| Compound | Space group | Theory | Result |
|---|---|---|---|
| TiV2O4 | P-1 | r²SCAN+U | crystallographic density Dx 4.75 g cm⁻³; decomposition energy ΔEd (compound minus competing phases) 51 meV atom⁻¹ |
| CuRbTe | P4/nmm | r²SCAN+rVV10 | crystallographic density Dx 5.36 g cm⁻³; decomposition energy ΔEd (compound minus competing phases) 96 meV atom⁻¹; crystal binding energy relative to isolated atoms 3.08 eV/atom |
| ditantalum silicide | I4/mcm | DFT-r2SCAN | total magnetic moment per atom 0.00 μ_B/atom |
| Sc2CaTe4 | P2/m | r²SCAN+rVV10 | average volume per atom 31.1 A^3/atom |
| Co2ZnO5 | C2/m | DFT-PBEsol | average volume per atom 9.4 A^3/atom |
| Nb2VC2 | C2/m | DFT-r2SCAN | modulus of rigidity (G) 139 GPa; tensile modulus 347 GPa |
| Ti6Ga2P | P-62m | r²SCAN+DMFT at 600 K with a fixed double counting, paramagnetic | DMFT spectral gap in the paramagnetic state 0.0 eV; effective mass enhancement from dynamical mean-field theory 1.20; γ per formula unit (DMFT) 17.2 mJ/(mol K²); maximum root-mean-square z component of the instantaneous local moment in DMFT 1.62 Bohr magnetons; maximum persistent local magnetic moment along one axis in the paramagnetic state (DMFT) 0.10 Bohr magnetons |
| barium metatantalate | P-31m | derived from DFT (r²SCAN) | energy gap Eg of the r²SCAN calculation used as input to G₀W₀ 4.88 eV |